Computed values

Calculations on the hafnium platinum telluride HfPtTe₄ (P2/m) with PBE+rVV10L (remark: doubtful: it includes the strain energy of another functional's geometry) yield an E_f of -0.47 eV/atom.
With vdW-DF-cx, we obtain for GeBi2Se2Te2 (R-3m) (remark: doubtful: it includes the strain energy of another functional's geometry) an E_f of -0.06 eV/atom.
With GGA-PBEsol, we obtain for SiWO5 (Pmma) an E_f of -2.16 eV/atom.
With r²SCAN, we obtain for Sr₂MgWO₆ (strontium magnesium tungstate) (P4/mbm) an E_f of -2.85 eV/atom.
Calculations on ordered Zr₀.₂₅Hf₀.₇₅Si (Pc) with GGA-PBEsol yield an E_f of -0.93 eV/atom.
With PET-OMat-S (machine-learned potential), we obtain for the scandium tantalum indium carbide ScTaInC (P6̄m2) an E_f of -0.56 eV/atom.
Calculations on ordered Na₀.₂₅Li₀.₇₅H (Pmmm) with LDA yield an E_f of -0.49 eV/atom.
With GGA-PBE, we obtain for the titanium vanadium cobalt silicide TiV₂Co₂₀Si₆ (Fm3̄m) an E_f of -0.24 eV/atom.
With MACE-MPA-0 (machine-learned potential), we obtain for Ta3Te4 (P63/m) an E_f of -0.29 eV/atom.
With LDA, we obtain for the titanium nickel indium phosphide Ti₂Ni₂InP (R3m) an E_f of -0.62 eV/atom.
Calculations on the potassium lutetium iridium oxide KLuIrO₄ (I4mm) with GGA-PBE (remark: doubtful: it includes the strain energy of another functional's geometry) yield an E_f of -1.64 eV/atom.
With SevenNet-0 (machine-learned potential), we obtain for Zr3Cu4Si2 (P-62m) an E_f of -0.53 eV/atom.